Calculated properties

Q: What does HSE06 give for Li2LaScO4 (I-42m)?
A: The volume is 12.2 Å³/atom.

Task: estimate the r²SCAN result for ZrGa2Ge (I-4m2).
Answer: volume 17.2 Å³/atom

Task: estimate the r²SCAN+U result for K6 Mo3 O13 Rb1 (P-1, no. 2).
Answer: volume 19.2 Å³/atom

Task: estimate the r²SCAN result for Tb4Ga13 (Im-3m).
Answer: volume 19.2 Å³/atom